Calculated properties

compound	symmetry	case	theory	remark	calculated bandgap energy [eV]
ordered Mg0.5Zn0.5MoN2	P-3m1	ε = -3.6% along [0001], all other strain components zero	DFT-HSE06	-	1.14
BaV3O8	C2/m	-	PBEsol+DMFT	-	0.27
Ba3Sr2Nb4O15	P3m1	-	DFT-HSE06	-	4.19
CsInHgSe2	Cmme	-	DFT-HSE06	doubtful: the gap is so narrow that the bands may be crossed or inverted	0.09
ZrSeTe	I2_12_12_1	+1% [010] uniaxial strain	DFT-HSE06	-	1.76
In4Al2N3Sb3	P3m1	-	rev-vdW-DF2	-	0.00
AlGa4NP4	R3m	-1.5% biaxial strain in the (0001) plane	r2SCAN+D4	-	0.48
Sr4AgCu3	Pmm2	-	BEEF-vdW	-	0.00
Mg3BN3	P4/mmm	(001)-plane biaxial strain: -2%	DFT-PBEsol	-	0.34
ordered Cd0.75Hg0.25S	Amm2	(010)-plane biaxial strain: -0.75%	DFT-HSE06	-	1.77
Ga4AlP5	I-4m2	-	DFT (LDA)	-	1.45
calcite-type FeBO3	R-3c	ε = +2% along [0001], all other strain components zero	DFT-r2SCAN	-	1.64
Pt2Pd3Si4	P3m1	-	HISS	-	0.00
SrMg2Ir4Si4	I-42m	-	DFT-PBEsol	-	0.00
ZnZrO3	I4/mcm	-	mBJ	-	2.88
SbGa4NAs4	R3m	-	WC	-	0.00